Simulation summary

[vdW-DF-cx] Y2Pt8P [Cm]: density of states N(E) averaged over approximately EF ± 0.4 eV = 0.450 states/eV per atom
[PBEsol] La3ZnIn2 [P-3m1]: density of states N(E) averaged over approximately EF ± 0.4 eV = 0.891 states/eV per atom
[HISS] Ba2CaMg3 [P4/mmm], Sr substituting for Ca, 1 in 4: density of states N(E) averaged over approximately EF ± 0.4 eV = 0.803 states/eV per atom
[LDA] ZrTi2Ni9 [R-3m]: density of states N(E) averaged over approximately EF ± 0.4 eV = 0.337 states/eV per atom
[r2SCAN+SOC] LaY2Ir7Cu2 [C2/m], Lu substituting for Y, 1 in 6: density of states N(E) averaged over approximately EF ± 0.4 eV = 0.691 states/eV per atom
[PBEsol] lacunar spinel Ti4GaS8, Br_S (3-fold site), with 12.5% bromine: density of states N(E) averaged over approximately EF ± 0.4 eV = 0.639 states/eV per atom
[r2SCAN+D3(BJ)] NiV2Se6 [C2/m], S substituting for Se (site 2 of 3), 1 in 18: density of states N(E) averaged over approximately EF ± 0.4 eV = 0.297 states/eV per atom
[BEEF-vdW] Ni3Zn [I4/mmm], V_Zn^0, 32 atoms per supercell: density of states N(E) averaged over approximately EF ± 0.4 eV = 1.159 states/eV per atom, spin polarisation in the vicinity of the Fermi level = -39.48 %, total spin magnetic moment of the cell = 8.786 μ_B, largest single-site spin moment (m_max) = 0.472 μ_B
[r2SCAN+rVV10] Sb4SeTe5 [Imm2]: density of states N(E) averaged over approximately EF ± 0.4 eV = 0.578 states/eV per atom
[r2SCAN] RhCo2Pt [P4/mmm]: density of states N(E) averaged over approximately EF ± 0.4 eV = 0.847 states/eV per atom, spin polarisation in the vicinity of the Fermi level = -55.18 %, largest single-site spin moment (m_max) = 2.197 μ_B
[r2SCAN] MgZrCu4 [F-43m], neutral Mg-on-Zr antisite, 24-atom cell: density of states N(E) averaged over approximately EF ± 0.4 eV = 0.448 states/eV per atom
[OFR2] TaWSSe3 [P-6m2]: density of states N(E) averaged over approximately EF ± 0.4 eV = 0.398 states/eV per atom
[r2SCAN] V2CoGa [P4/mmm]: density of states N(E) averaged over approximately EF ± 0.4 eV = 1.042 states/eV per atom
[PBEsol] CuAl2-type Ta2Ni [I4/mcm], Ag substituting for Ni, 1 in 8: density of states N(E) averaged over approximately EF ± 0.4 eV = 0.908 states/eV per atom
[PBEsol] Ni5Cu3In4 [P3m1], Cd_In (next to 3 Cu, 3 In and 8 Ni), 1 of 12 replaced: density of states N(E) averaged over approximately EF ± 0.4 eV = 0.560 states/eV per atom
[HSEsol] A15 V3Si [Pm-3n], Pb_Si, with 12.5% lead: density of states N(E) averaged over approximately EF ± 0.4 eV = 0.689 states/eV per atom